{"compound": "F adatom on the Rh(111) surface with an initial N areal density of 6.0 nm⁻²", "system": "surface cell area 1.01 nm²", "method": "rev-vdW-DF2", "remark": "the layer has a lower arrangement that the search missed", "shortest F–Rh bond length between adsorbate and surface [angstrom]": 1.94}